Computed values

optB88-vdW predicts that NbWPd8 [P4/m, No. 83] (remark: doubtful: it includes the strain energy of another functional's geometry) has a formation energy of -0.23 eV per atom.
GGA-PBEsol predicts that AgSc4AlSe8 [P-42m, No. 111] (uniaxial ε_[100] = +2.4%, ε_⊥ = 0) has an E_strain of 1.348 meV/atom and a longitudinal stress in uniaxial tension (+) or compression (−) of 0.720 GPa.